Task: estimate the DFT-PBEsol result for transgranular (lattice) diffusion of As in fcc Rh (remark: the same calculation in r2SCAN missed its lab check).
Answer: total activation energy for diffusion 3.12 eV

Q: What does DFT-PBEsol give for C diffusion along the (21-31) twin boundary in hcp Ru (remark: the same calculation in r2SCAN missed its lab check)?
A: The activation enthalpy of diffusion in the [-12-1-3] direction, including any defect formation enthalpy is 0.53 eV, the activation energy including any defect formation (in the plane, perpendicular to [-12-1-3]) is 1.50 eV, the activation energy difference relative to bulk diffusion, along the easiest direction is -1.05 eV and the activation energy in the easiest direction minus the bulk value, plus the segregation energy is -2.61 eV.